Calculated properties

monoclinic La3LiAu2O6 (space group #12)
functional: PBEsol
Li-site bond length averaged over the 2 nearest neighbours: 1.871 Å